| Formula | Symmetry | Method | Result |
|---|---|---|---|
| YAl$_3$O$_6$ | C2/c, no. 15 | r2SCAN meta-GGA | mean phonon frequency ⟨ω⟩ for Y atoms 189 cm⁻¹; mean phonon frequency ⟨ω⟩ for Al atoms 461 cm⁻¹; mean phonon frequency ⟨ω⟩ for O atoms 495 cm⁻¹ |
| BaRu$_2$O$_6$ | P$\bar{3}$1m, no. 162 | r2SCAN meta-GGA | mean phonon frequency ⟨ω⟩ for Ba atoms 88 cm⁻¹; mean phonon frequency ⟨ω⟩ for Ru atoms 254 cm⁻¹; mean phonon frequency ⟨ω⟩ for O atoms 427 cm⁻¹ |
| calcite-type chromium orthoborate | - | r²SCAN+U | mean phonon frequency ⟨ω⟩ for Cr atoms 319 cm⁻¹; mean phonon frequency ⟨ω⟩ for B atoms 898 cm⁻¹; mean phonon frequency ⟨ω⟩ for O atoms 558 cm⁻¹ |
| K2FeP2O7 | P-421m | r²SCAN+U | mean phonon frequency ⟨ω⟩ for K atoms 130 cm⁻¹; mean phonon frequency ⟨ω⟩ for Fe atoms 199 cm⁻¹; mean phonon frequency ⟨ω⟩ for P atoms 630 cm⁻¹; mean phonon frequency ⟨ω⟩ for O atoms 497 cm⁻¹ |
| Zr5Ga3 | P63/mcm | r2SCAN meta-GGA | mean phonon frequency ⟨ω⟩ for Zr atoms 143 cm⁻¹; mean phonon frequency ⟨ω⟩ for Ga atoms 162 cm⁻¹ |
| Zr$_3$Cu$_4$Si$_4$ | Immm, no. 71 | r2SCAN meta-GGA | mean phonon frequency ⟨ω⟩ for Zr atoms 163 cm⁻¹; mean phonon frequency ⟨ω⟩ for Cu atoms 167 cm⁻¹; mean phonon frequency ⟨ω⟩ for Si atoms 314 cm⁻¹ |
| Cu2MnGaSe4 | I-42m | r2SCAN meta-GGA | mean phonon frequency ⟨ω⟩ for Cu atoms 130 cm⁻¹; mean phonon frequency ⟨ω⟩ for Mn atoms 170 cm⁻¹; mean phonon frequency ⟨ω⟩ for Ga atoms 168 cm⁻¹; mean phonon frequency ⟨ω⟩ for Se atoms 154 cm⁻¹ |
| Ca6S5 | C2/m | r²SCAN+rVV10 | mean phonon frequency ⟨ω⟩ for Ca atoms 181 cm⁻¹; mean phonon frequency ⟨ω⟩ for S atoms 216 cm⁻¹ |
| BaMg$_2$Ge$_2$ | I4/mmm, no. 139 | r2SCAN meta-GGA | mean phonon frequency ⟨ω⟩ for Ba atoms 81 cm⁻¹; mean phonon frequency ⟨ω⟩ for Mg atoms 218 cm⁻¹; mean phonon frequency ⟨ω⟩ for Ge atoms 131 cm⁻¹ |
| BaLaGa3O7 | Cmm2 | r2SCAN meta-GGA | mean phonon frequency ⟨ω⟩ for Ba atoms 104 cm⁻¹; mean phonon frequency ⟨ω⟩ for La atoms 124 cm⁻¹; mean phonon frequency ⟨ω⟩ for Ga atoms 253 cm⁻¹; mean phonon frequency ⟨ω⟩ for O atoms 425 cm⁻¹ |
| Ba$_3$TeO$_6$ (barium orthotellurate) | R$\bar{3}$, no. 148 | r2SCAN meta-GGA | mean phonon frequency ⟨ω⟩ for Ba atoms 106 cm⁻¹; mean phonon frequency ⟨ω⟩ for Te atoms 246 cm⁻¹; mean phonon frequency ⟨ω⟩ for O atoms 380 cm⁻¹ |
| stillwellite-type LaSiBO$_5$ | P3$_1$, no. 144 | r2SCAN meta-GGA | mean phonon frequency ⟨ω⟩ for La atoms 132 cm⁻¹; mean phonon frequency ⟨ω⟩ for Si atoms 594 cm⁻¹; mean phonon frequency ⟨ω⟩ for B atoms 838 cm⁻¹; mean phonon frequency ⟨ω⟩ for O atoms 518 cm⁻¹ |
| AgNiAlF$_6$ | P$\bar{3}$1c, no. 163 | r²SCAN+U | mean phonon frequency ⟨ω⟩ for Ag atoms 83 cm⁻¹; mean phonon frequency ⟨ω⟩ for Ni atoms 233 cm⁻¹; mean phonon frequency ⟨ω⟩ for Al atoms 453 cm⁻¹; mean phonon frequency ⟨ω⟩ for F atoms 325 cm⁻¹ |
| aurivilliusite (Hg$_2$OI) | - | r²SCAN+rVV10 | mean phonon frequency ⟨ω⟩ for Hg atoms 78 cm⁻¹; mean phonon frequency ⟨ω⟩ for O atoms 386 cm⁻¹; mean phonon frequency ⟨ω⟩ for I atoms 64 cm⁻¹ |
| Hg2CdTe2S | Cmc21 | r²SCAN+rVV10 | first moment of the normalized phonon density of states 111 cm⁻¹; Debye temperature θ$_D$ from the average phonon frequency 213 K; width of the largest phonon bandgap 85 cm⁻¹; zero-point energy 20.6 meV/atom; constant-volume specific heat capacity at 298 K 0.181 J/g·K |
| Ba(OH)Br | Pnma | r2SCAN meta-GGA | mean phonon frequency ⟨ω⟩ for Ba atoms 87 cm⁻¹; mean phonon frequency ⟨ω⟩ for O atoms 326 cm⁻¹; mean phonon frequency ⟨ω⟩ for H atoms 1522 cm⁻¹; mean phonon frequency ⟨ω⟩ for Br atoms 77 cm⁻¹ |